Computed values

Calculations on Hf4NbC2N3 (I4mm) with r2SCAN+SOC (remark: doubtful: it includes the strain energy of another functional's geometry) yield a heat of formation of -1.5 eV/atom. With GGA-PBEsol, we obtain for tetragonal CoTa$_{4}$P (#124) a heat of formation of -0.5 eV/atom. With GGA-PBEsol, we obtain for monoclinic ZnMoO$_{4}$ (zinc molybdate) (#12) a heat of formation of -1.8 eV/atom. In the lab, ZnMoO4 (P-1) shows a formation enthalpy of -1139.7 kJ/mol. Calculations on monoclinic Hg$_{2}$Mg$_{2}$SeTe$_{3}$ (#6) with LAK yield a heat of formation of -0.5 eV/atom.